DFT results

[PBE+D4] 4H-CdI2 (P63mc): orientationally averaged electronic relative permittivity εr,∞ = 5.431, isotropically averaged refractive index n(λ → ∞) = 2.330, extraordinary minus ordinary refractive index = -0.163; vs experiment: CdI2 (phase not stated): electronic permittivity = 4.3 (along c, infrared reflectivity), refractive index = 2.7 (at 600 nm), size of the birefringence = 0.2 (single crystal, at 650 nm, approximate, uniaxial negative)
[DFT (PBE)] B1 LiCl: orientationally averaged electronic relative permittivity εr,∞ = 2.958, isotropically averaged refractive index n(λ → ∞) = 1.720, extraordinary minus ordinary refractive index = 0.000; vs experiment: electronic permittivity = 2.75 (NaCl structure, 290 K), refractive index = 1.662 (NaCl type, at 589 nm, 291 K)
[DFT (PBE)] monoclinic ordered In0.25Ga0.75N (Pm, no. 6) (remark: doubtful): orientationally averaged electronic relative permittivity εr,∞ = 6.889, isotropically averaged refractive index n(λ → ∞) = 2.625
[DFT (PBEsol)] tetragonal ordered AlAs0.4Sb0.6 (I-4m2, no. 119) (remark: doubtful): orientationally averaged electronic relative permittivity εr,∞ = 11.53
[DFT (PBE)] tetragonal ordered Cd0.5Zn0.5Te (P-4m2, no. 115), -2% biaxial strain in the (001) plane (remark: doubtful): orientationally averaged electronic relative permittivity εr,∞ = 9.301, isotropically averaged refractive index n(λ → ∞) = 3.050
[r2SCAN+D4] tetragonal B2Te5 (I4/m, no. 87) (remark: doubtful): orientationally averaged electronic relative permittivity εr,∞ = 14.08, isotropically averaged refractive index n(λ → ∞) = 3.752
[DFT (PBEsol)] trigonal InGaAlP3 (P3m1, no. 156), -1% biaxial strain in the (0001) plane (remark: doubtful): orientationally averaged electronic relative permittivity εr,∞ = 9.935, isotropically averaged refractive index n(λ → ∞) = 3.152
[DFT-LDA] CuAu-ordered Al0.5Ga0.5As (remark: doubtful): orientationally averaged electronic relative permittivity εr,∞ = 11.38
[DFT (PBE)] monoclinic CuAlW2O8 (C2/c, no. 15) (remark: doubtful): orientationally averaged electronic relative permittivity εr,∞ = 9.015, isotropically averaged refractive index n(λ → ∞) = 3.002
[DFT (PBE)] rhombohedral AgCu3OS (R3m, no. 160) (remark: doubtful): orientationally averaged electronic relative permittivity εr,∞ = 8.519, isotropically averaged refractive index n(λ → ∞) = 2.919
[r2SCAN+D3(BJ)] LuYAl2O6 (Imm2): orientationally averaged electronic relative permittivity εr,∞ = 3.915, isotropically averaged refractive index n(λ → ∞) = 1.979
[PBE+D3(BJ)] willemite-II Si3N4 (I-43d, no. 220): orientationally averaged electronic relative permittivity εr,∞ = 4.665, isotropically averaged refractive index n(λ → ∞) = 2.160, extraordinary minus ordinary refractive index = 0.000; vs experiment: Si3N4 (amorphous): electronic permittivity = 4.2; Si3N4 (phase not stated): refractive index = 2.04 (at 500 nm, 298 K)
[PBE+D3] hexagonal KCaCO3F (P-6m2, no. 187), -3.6% biaxial strain in the (0001) plane, other dimensions held: orientationally averaged electronic relative permittivity εr,∞ = 2.503, isotropically averaged refractive index n(λ → ∞) = 1.582, extraordinary minus ordinary refractive index = -0.133
[DFT (PBEsol)] BaCaMg4As4 (P2/m) (remark: doubtful): orientationally averaged electronic relative permittivity εr,∞ = 9.395, isotropically averaged refractive index n(λ → ∞) = 3.065
[DFT (PBEsol)] Rb2AgInCl6 double perovskite (remark: doubtful): orientationally averaged electronic relative permittivity εr,∞ = 3.848, isotropically averaged refractive index n(λ → ∞) = 1.962
[DFT (PBEsol)] orthorhombic ordered Mg0.25Zn0.75O (Pmm2, no. 25), -2% biaxial strain in the (001) plane (remark: doubtful): orientationally averaged electronic relative permittivity εr,∞ = 4.475, isotropically averaged refractive index n(λ → ∞) = 2.115
[DFT (PBEsol)] Cd5ZnS6 (P3m1), +0.5% biaxial strain in the (0001) plane (remark: doubtful): orientationally averaged electronic relative permittivity εr,∞ = 6.252, isotropically averaged refractive index n(λ → ∞) = 2.500
[RPBE] cubic Rb2PtH6 (Fm-3m, no. 225), on the lattice of Cs2PtH6: orientationally averaged electronic relative permittivity εr,∞ = 2.506, isotropically averaged refractive index n(λ → ∞) = 1.583, extraordinary minus ordinary refractive index = 0.000
[r2SCAN meta-GGA] Sc3Al2InN6 (C2/m) (remark: doubtful): orientationally averaged electronic relative permittivity εr,∞ = 7.794
[DFT (PBEsol)] trigonal ordered In0.5Al0.5P0.5As0.5 (P3m1, no. 156), +1% biaxial strain in the (0001) plane (remark: doubtful): orientationally averaged electronic relative permittivity εr,∞ = 10.29
[DFT (PBEsol)] tetragonal Sr2ZnN2 (I4/mmm, no. 139), -1% biaxial strain in the (100) plane (remark: doubtful): orientationally averaged electronic relative permittivity εr,∞ = 6.560, isotropically averaged refractive index n(λ → ∞) = 2.561
[DFT (PBEsol)] vacancy-ordered double perovskite Rb2SnBr6, +3% biaxial strain in the (110) plane (remark: doubtful): orientationally averaged electronic relative permittivity εr,∞ = 3.471, isotropically averaged refractive index n(λ → ∞) = 1.863
[DFT (PBEsol)] zincblende AlP (F-43m, no. 216): orientationally averaged electronic relative permittivity εr,∞ = 8.320, isotropically averaged refractive index n(λ → ∞) = 2.885, extraordinary minus ordinary refractive index = 0.000; vs experiment: electronic permittivity = 7.6 (zincblende, 300 K), refractive index = 2.97 (at the band-gap photon energy)
[DFT (PBE)] Li3SrInTe4 (P-43m) (remark: doubtful): orientationally averaged electronic relative permittivity εr,∞ = 5.802, isotropically averaged refractive index n(λ → ∞) = 2.409
[DFT (PBEsol)] orthorhombic ordered Sn0.5Ge0.5O2 (Cmmm, no. 65) (remark: doubtful): orientationally averaged electronic relative permittivity εr,∞ = 4.648
[r2SCAN+D3(BJ)] trigonal ordered MoS1.25Se0.75 (P3m1, no. 156), -1% biaxial strain in the (0001) plane (remark: doubtful): orientationally averaged electronic relative permittivity εr,∞ = 12.28, isotropically averaged refractive index n(λ → ∞) = 3.504
[DFT (PBE)] wurtzite AlN (P63mc, no. 186), +1% uniaxial strain along [0001]: orientationally averaged electronic relative permittivity εr,∞ = 4.490; vs experiment: unstrained AlN (P63mc): electronic permittivity = 4.6
[DFT (PBE)] hexagonal HfSi2C3 (P63mc, no. 186), on the lattice of TiSi2C3 (remark: doubtful): orientationally averaged electronic relative permittivity εr,∞ = 11.34, isotropically averaged refractive index n(λ → ∞) = 3.368
[DFT-LDA] tetragonal ordered MgS0.5Se0.5 (P-4m2, no. 115), +2% biaxial strain in the (001) plane, other dimensions held: orientationally averaged electronic relative permittivity εr,∞ = 4.478, isotropically averaged refractive index n(λ → ∞) = 2.116, extraordinary minus ordinary refractive index = -0.002
[DFT-LDA] cubic CsBr (Fm-3m, no. 225), on the lattice of CsCl: orientationally averaged electronic relative permittivity εr,∞ = 3.037, isotropically averaged refractive index n(λ → ∞) = 1.743, extraordinary minus ordinary refractive index = 0.000; vs experiment: unstrained CsBr (8-coordinated Cs): refractive index = 1.698 (at 589 nm); unstrained CsBr (Pm-3m): electronic permittivity = 2.78 (square of refractive index)
[r2SCAN+D3(BJ)] K3NbO8 (I-42m): orientationally averaged electronic relative permittivity εr,∞ = 2.664, isotropically averaged refractive index n(λ → ∞) = 1.632, extraordinary minus ordinary refractive index = 0.005
[PBE+D3(BJ)] hexagonal WSeTe (P-6m2, no. 187) (remark: doubtful): orientationally averaged electronic relative permittivity εr,∞ = 15.57, isotropically averaged refractive index n(λ → ∞) = 3.946